formula & system & functional & remark & mean F-Si ICOHP (added F bonded to 1 Si) [eV] & mean F-Si bond order ICOBI (added F bonded to 1 Si) \\
\hline
β-Si$_3$N$_4$(10$\bar{1}$0) surface with NH$_2$ and NH densities of 4.5 and 4.5 per nm², after 0.8 HF per nm² were adsorbed & lateral cell area of 1.32 nm² & r2SCAN+rVV10 & from a provisional projection & -8.14 & 0.59 \\
F-decorated α-quartz SiO$_2$(0001) (9.7 per nm²) after adsorption of 2.8 HF per nm² & lateral cell area of 1.44 nm² & r2SCAN+rVV10 & a rebuilt layer, which a real surface needn't reach; from a provisional projection & -9.19 & 0.68 \\